the reaction Ta(N(CH3)2)3N* → Ta(N(CH3)2)2N* + N(CH3)2* on N-terminated ε-TaN(10-11)
functional: rev-vdW-DF2
length of the breaking Ta-N bond in the transition state: 3.06 angstrom
magnitude of the imaginary frequency at the transition state in the rigid-slab approximation: 72 cm^-1
Bader charge on the adsorbate in the transition state (net): -0.75 e
ΔZPE‡ (forward): 0.03 eV